DFT results

When Mg3ZnCr8F48 [P-1, no. 2] is calculated with r²SCAN+U+rVV10, the shear modulus is 19 GPa and the E-modulus is 46 GPa.
When the (101) facet of ZnSnBi2 [I-42d, no. 122] is calculated with r²SCAN, the molecular CH4 adsorption energy (DFT, r2SCAN) is -0.09 eV.
We ran r²SCAN on BaRu2Ge2 [I4/mmm, no. 139] and found that its magnetic moment per atom is 0.00 Bohr magnetons per atom.
We ran r²SCAN on the point defect H_i in Ta2GaC MAX phase and found that its Eb of one added H atom is -0.44 eV, its volume occupied by a single inserted H atom is 1.5 Å³ and its change in total magnetic moment of the cell on adding one H atom is 0.00 μ_B.
We ran HSE on Sr3In2P4 [Pnnm, no. 58] and found that its V/N is 27.0 A^3/atom.
We ran HSE on AgCuCdGeSe4 [I-4, no. 82] and found that its computed smallest direct band-gap energy Eg,dir is 0.82 eV and its computed band gap in the presence of spin-orbit coupling is 0.73 eV.
We ran r²SCAN on Hf2Mn [Fd-3m, no. 227] and found that its shear modulus is 61 GPa and its E-modulus is 152 GPa.
We ran r²SCAN+rVV10 on Pb23Sn8VTe32 [Cm, no. 8] and found that its shear modulus is 24 GPa and its E-modulus is 60 GPa.
We ran r²SCAN on CsGaS3 [P2_1/c, no. 14] and found that its bulk modulus K is 13 GPa.
We ran r²SCAN+rVV10 on YAgTe2 [P3m1] and found that its density is 5.99 g cm⁻³, its formation energy with respect to competing phases is 31 meV per atom and its cohesive energy is 4.18 eV/atom. In the lab, it shows a density of 6.6 g/cm³ (trigonal, CuScS2 type, X-ray).
When C40 NbSi2 is calculated with r²SCAN, the density is 5.67 g cm⁻³, the cohesive energy is 5.79 eV/atom and the DOS at EF is 0.34 per eV per atom. In the lab, NbSi2 (P6422) shows a density of 5.5 g/cm³ (hexagonal).
When MnCoSi2 [P2_1, no. 4] is calculated with r²SCAN, the density is 6.36 g cm⁻³, the formation energy with respect to competing phases is 53 meV per atom, the cohesive energy is 4.67 eV/atom and the DOS at EF is 0.30 per eV per atom.
When RbC4O4N3H2 [P2_1/c, no. 14] is calculated with r²SCAN, the density is 2.40 g cm⁻³, the formation energy with respect to competing phases is 179 meV per atom and the cohesive energy is 5.11 eV/atom.
We ran r²SCAN on Fe5Si2B [I4/mcm, no. 140] and found that its elongation of the crystal's equilibrium form is 1, its equilibrium crystal shape (ECS) flatness is 1.2, its weighted surface energy of the Wulff shape is 2.035 J m-2, its formation energy E_f of 5 nm NPs is -0.056 eV/atom and its Wulff crystal sphericity is 0.96.
We ran the study of adsorption in BEEF-vdW (on RPBE's structures) on the (001) facet of Hf3FeSi3 [C2/m, no. 12] (slab: large) and found that its Bayesian error estimate for the CO adsorption energy (BEEF-vdW) is 0.18 eV.
When the (102) facet of CdBeS2 [I-42d, no. 122] is calculated with r²SCAN+rVV10, the ionisation energy is 6.51 eV.
We ran HSEsol on In31PTe32S16 [Cm, no. 8] and found that its V/N is 32.2 A^3/atom.
When LaBiOSe2 [P4/nmm] is calculated with HSE, the computed electronic band gap is 1.06 eV.
We ran a hydrogen-like model (on r²SCAN's band mass) on Se on As's site in Ba2CdAs2 [Cmc21] (remark: a hydrogen-like estimate) and found that its DD-RSH-CAM donor transition level below the conduction band minimum is 0.01 eV and its distance of the deepest charge transition level from the closer band edge, calculated with DD-RSH-CAM is 0.01 eV.
When LiMgPtAl [F-43m, no. 216] is calculated with r²SCAN, the ΔEf is -0.78 eV/atom.
When RbK2ScV2O8 [P-3m1, no. 164] is calculated with r²SCAN, the clamped-ion permittivity ε∞ computed with the r2SCAN functional is 3.40.
When the (001) facet of ε-Cu3Sn [Pmmn, no. 59] is calculated with r²SCAN, the Ead of F using r²SCAN is -0.239 eV.
We ran r²SCAN on Ho2WO6 [P2/c] and found that its shear modulus is 84 GPa and its E-modulus is 218 GPa.
When Si2Se [Pmmn, no. 59] is calculated with HSE, the computed smallest direct band-gap energy Eg,dir is 0.19 eV.
We ran HSE06 with spin-orbit coupling on Sr3B2N4 [Pm-3m] and found that its spin–orbit lowering of the HSE06 gap Eg is 0.01 eV.
When pyroxene CaNiGe2O6 is calculated with r²SCAN+U, the shear modulus is 55 GPa and the E-modulus is 143 GPa.
We ran r²SCAN on Sc5PS4 [Immm] and found that its r2SCAN square-wire resistivity ρ (w = 8 nm, T = 300 K) is 33.6 μΩ cm.
When Zr5Ge2Bi2 [Cmce, no. 64] is calculated with r²SCAN, harmonic, the minimum optical phonon frequency at q = 0 (r2SCAN, imaginary given as negative) is 46 cm^-1, the highest zone-centre mode frequency from r²SCAN, neglecting LO–TO splitting is 233 cm^-1, the minimum r2SCAN phonon frequency at cell-doubling zone-boundary points (negative if imaginary) is 19 cm^-1, the frequency of the leading phonon instability in r²SCAN (negative, 0 if no mode is unstable) is 0 cm^-1, the max. phonon freq. (r2SCAN) is 236 cm^-1 and the average phonon frequency ⟨ω⟩ calculated with r2SCAN is 148 cm^-1.
We ran r²SCAN on K3AuGe4 [Pmmn] and found that its magnetic moment per atom is 0.00 Bohr magnetons per atom.
We ran r²SCAN on dilute-limit Nb incorporation in HfTi2C3 [Immm, no. 71] and found that its dissolution energy of niobium is -1.94 eV, its enthalpy of solution of Nb at saturation is -0.34 eV and its ΔV per Nb atom is -2.8 Å³.
When trigonal Ge2Sb2Te5 is calculated with the study of doping limits (r²SCAN+rVV10, against HSE06's band edges), the n-type Fermi-level limit below EC is 0.61 eV, the lowest Fermi level attainable by p-type doping, referenced to the VBM is -0.06 eV and the lower of the n-type and p-type doping limits is -0.06 eV.
We ran HSE on LaCrOS2 [Pnma, no. 62] and found that its computed electronic band gap is 2.07 eV.